| Formula | Space group | System | Functional | Remark | Result |
|---|---|---|---|---|---|
| the reaction Mo(N(CH3)2)3(NH2)* + H* → Mo(N(CH3)2)2(NH2)* + HN(CH3)2* on Mo/N-terminated β-Mo2N(001) | - | - | rev-vdW-DF2 | the saddle is only one stage's, and another may be higher; DFT didn't follow the whole path | dTS(Mo-N), breaking bond 2.35 angstrom; nitrogen-hydrogen distance in the activated complex (bond being formed) 1.29 angstrom; absolute value of the transition-state imaginary frequency, frozen slab 945 1/cm; q_Bader(ads) at the TS -0.55 e; ZPE(TS) − ZPE(reactant state) 0.03 eV |
| the reaction SiH2I2* → SiHI2* + H* on Si-terminated PtSi(011) (axes b < a < c) precovered with 3.8 CH3 per nm² | - | 1.58 nm² cell | optB88-vdW//rev-vdW-DF2 | the same calculation in rev-vdW-DF2 missed its lab check on clean surfaces' barriers; any barrier to entering the layer is left out | apparent activation energy relative to the gas-phase reactant -0.46 eV |
| bare (0001) surface of α-quartz SiO2, capped by siloxane (Si–O–Si) bridges | - | etch step (*O)2SiF2 + HF(g) + HF(g) → (*O)SiF3 + *OH + HF(g) (HF breaking the Si-O back bond, with a second HF as the proton's relay; once the site has reacted with 2 HF), 1.44 nm² cell | HSE06-D3(BJ)//r²SCAN+rVV10 with a ωB97M-V cluster correction | not checked against measurements | simultaneous adsorption energy of both reactant molecules (below zero when bound) -0.71 eV; ΔE (separated reactants → separated products) -0.27 eV; energy of the adsorbed products relative to the separated reactants -0.60 eV |
| AlAs | F-43m | As-core undissociated 60° dislocation with Be on the Al site,, Burgers vector 1/2⟨110⟩, line along ⟨110⟩, glide plane (111), core structure: glide set, with a 5/7 ring and a single period, one defect per 16.1 Å of line | r2SCAN | not checked against measurements; includes the potential of a charged line, which depends on the cell | charge transition level ε(+1/-1) at the dislocation core, relative to the bulk VBM 0.92 eV |
| wurtzite AlN | P63mc | Al-site Ti paired with Al-site Zr, charge +1, spin 1/2, about Cs symmetry, nucleus: N with 3 Al at 1.88 to 1.93 Å, 1 Ti at 2.05 Å and 1 Zr at 2.87 Å, 2.05 Å from the atom with the most spin | DD-PBE0 on HSE06 geometries | - | a_iso(¹⁴N) -2.50 MHz; ¹⁴N anisotropic hyperfine constant b (A∥ = a + 2b) 1.88 MHz; e²Qq/h (¹⁴N) -0.65 MHz; N↑ − N↓ in the atom's Voronoi cell 0.041 electrons |
| amorphous multicomponent oxide with In, Ga and Zn cations in a mole ratio of 2:1:3 | - | O atom (bonded to 2 In and 2 Zn; 2.84 Å from the defect) at interstitial H (charge +1; as a hydroxyl; nearest metals In at 2.5 Å, Zn at 2.6 Å, In at 2.6 Å, Zn at 2.7 Å and Zn at 2.8 Å) | LAK on r²SCAN geometries | such values missed their lab check; a learned potential made the glass | ¹⁷O quadrupole coupling constant (C_Q) -3.40 MHz |
| elementary step cyclo[CH2CHCHCHCHCHCHCH]* → cyclo[CHCHCHCHCHCHCHCH]* + H* on η2-phase CuAl(001) with mixed Al/Cu termination (lattice setting b < c < a) | - | - | harmonic transition-state theory on rev-vdW-DF2 | this method missed its lab check on barriers | log10 kf(200 °C) in s⁻¹ 5.6; log10 kf(300 °C) in s⁻¹ 7.0; log10 kf(400 °C) in s⁻¹ 8.1; log10 of the reverse rate coefficient in s⁻¹ per surface site at 300 °C, for unit coverages of the reacting species 4.1 |
| amorphous In-Zn oxide (In:Zn = 1:5) | - | Zn atom (neighbours O at 1.95, 2.01, 2.04 and 2.05 Å; nearest metal Zn at 2.78 Å; 2.26 Å from the defect) at an O vacancy with one H 2.7 Å away (charge 0; as H on metal; the missing O was bonded to 1 In and 2 Zn; the metals nearest to the vacant site are In at 1.7 Å, Zn at 2.2 Å, Zn at 2.5 Å, Zn at 2.6 Å and Zn at 3.1 Å) | LAK on r²SCAN geometries | not checked against measurements; a learned potential made the glass; the isotropic part lacks core polarization; this form is never the stable one in HSE06 | ⁶⁷Zn isotropic hyperfine parameter A_iso -4.1 MHz; ⁶⁷Zn hyperfine coupling Axx (smallest-magnitude principal value) -3.9 MHz; intermediate-magnitude ⁶⁷Zn A-tensor principal component -4.0 MHz; largest-magnitude principal value of the ⁶⁷Zn hyperfine tensor -4.5 MHz |
| amorphous multicomponent oxide with In, Ga and Zn cations in a mole ratio of 3:2:1 | - | Ga atom (bonded to 4 O; 3.64 Å from the defect) at an O vacancy (charge +2; the missing O was bonded to 2 In, 1 Ga and 1 Zn; nearest metals Ga at 2.0 Å, In at 2.1 Å, Zn at 2.2 Å, In at 2.2 Å and In at 3.4 Å) | HSE06 on r²SCAN geometries | such values missed their lab check; a learned potential made the glass | ⁷¹Ga NMR quadrupolar coupling parameter C_Q 14.4 MHz |
| vapor-phase ligand metathesis of Zr(CH3)F3 with Al(CH3)3 giving Zr(CH3)2F2 and Al(CH3)2F | - | - | collision-limit rate theory on r²SCAN-D4//ωB97X-D3(BJ) | not checked against measurements; no saddle was found, and the real rate may be far lower; the pair may be trapped as a complex | common logarithm of an upper bound on the second-order rate coefficient in cm³ molecule⁻¹ s⁻¹ at 100 °C in the infinite-pressure limit -12.3; common logarithm of an upper bound on the second-order rate coefficient in cm³ molecule⁻¹ s⁻¹ at 200 °C in the infinite-pressure limit -11.4; common logarithm of an upper bound on the second-order rate coefficient in cm³ molecule⁻¹ s⁻¹ at 300 °C in the infinite-pressure limit -10.8; common logarithm of an upper bound on the second-order rate coefficient in cm³ molecule⁻¹ s⁻¹ at 400 °C in the infinite-pressure limit -10.5 |
| antipolar Pbca phase of Hf0.5Zr0.5O2 with 6.25% cation-site La and 3.12% anion-site H substitution | - | stress-free, one quasi-random Hf15Zr15La2O62H2 cell | PBEsol | not checked against measurements | pseudocubic short-axis length 5.039 angstrom; second-longest pseudocubic lattice parameter 5.094 angstrom; longest pseudocubic lattice parameter 5.254 angstrom |
| isolated Ti adatom on Ir(111) under 1.5% biaxial tensile strain | - | - | r²SCAN+rVV10 | - | shortest interatomic distance to Ir at the equilibrium adsorption site (lowest in energy) 2.37 angstrom; perpendicular height over the clean surface's highest atom, in the most favorable site 1.73 angstrom; Bader charge at the most stable site 1.34 e; size of the adatom's Hirshfeld spin moment at its lowest-energy binding site 0.00 μ_B; relative energy of the hcp site with respect to the fcc site -0.302 eV |